When TiGeO4 (space group F-43m, No. 216) is calculated with r2SCAN+rVV10 (remark: doubtful: the cell and its end members may not have kept one structure), the ΔH_mix relative to TiO2 (Fd-3m) and GeO2 (Fd-3m) is -48.03 meV/atom.